Computed values

* tetragonal Zr₂CoRu [P4/mmm]: r2SCAN meta-GGA unscreened Drude plasma energy 5.01 eV, minimum Drude plasma frequency over polarization directions 4.95 eV, lowest plasmon excitation energy 13.53 eV, solar energy absorption of an opaque layer 47 %, visible transmittance T_vis at a film thickness of 10 nm 21 %, hyperbolic spectral bandwidth Δ(ħω) 0.00 eV
* NiRh3B3 [R-3]: r2SCAN meta-GGA unscreened Drude plasma energy 3.26 eV, minimum Drude plasma frequency over polarization directions 3.19 eV, lowest plasmon excitation energy 22.70 eV, solar energy absorption of an opaque layer 44 %, visible transmittance T_vis at a film thickness of 10 nm 28 %, hyperbolic spectral bandwidth Δ(ħω) 0.00 eV
* tetragonal Ti₃TaRu₂ [P4/mmm]: r2SCAN meta-GGA unscreened Drude plasma energy 4.68 eV, minimum Drude plasma frequency over polarization directions 3.54 eV, lowest plasmon excitation energy 11.32 eV, solar energy absorption of an opaque layer 41 %, visible transmittance T_vis at a film thickness of 10 nm 14 %, hyperbolic spectral bandwidth Δ(ħω) 0.00 eV
* cubic ErPd₂Sn [Fm3̄m]: r2SCAN meta-GGA unscreened Drude plasma energy 4.67 eV, lowest plasmon excitation energy 13.07 eV, Q_LSP (−ε′/ε″) at 633 nm 0.47, solar energy absorption of an opaque layer 43 %, visible transmittance T_vis at a film thickness of 10 nm 38 %, average interband contribution to Im(ε) in the 800–2500 nm range 28
* tetragonal Hf₄NbZn₃ [P4/mmm]: r2SCAN meta-GGA unscreened Drude plasma energy 3.83 eV, minimum Drude plasma frequency over polarization directions 2.08 eV, lowest plasmon excitation energy 16.71 eV, solar energy absorption of an opaque layer 44 %, visible transmittance T_vis at a film thickness of 10 nm 21 %, hyperbolic spectral bandwidth Δ(ħω) 0.00 eV
* trigonal Ni₂IrZn₆ [P3̄m1]: r2SCAN meta-GGA unscreened Drude plasma energy 5.24 eV, minimum Drude plasma frequency over polarization directions 4.37 eV, lowest plasmon excitation energy 14.05 eV, Q_LSP (−ε′/ε″) at 633 nm 0.30, solar energy absorption of an opaque layer 36 %, visible transmittance T_vis at a film thickness of 10 nm 26 %
* Y2RhSi3 [Fmmm]: r2SCAN meta-GGA unscreened Drude plasma energy 2.30 eV, minimum Drude plasma frequency over polarization directions 2.14 eV, lowest plasmon excitation energy 15.67 eV, solar energy absorption of an opaque layer 51 %, visible transmittance T_vis at a film thickness of 10 nm 29 %, hyperbolic spectral bandwidth Δ(ħω) 0.00 eV
* tetragonal Zr₅Si₂Te [I4/mcm]: r2SCAN meta-GGA unscreened Drude plasma energy 2.61 eV, lowest plasmon excitation energy 17.63 eV, solar energy absorption of an opaque layer 48 %, visible transmittance T_vis at a film thickness of 10 nm 27 %, hyperbolic spectral bandwidth Δ(ħω) 0.00 eV, average interband contribution to Im(ε) in the 800–2500 nm range 32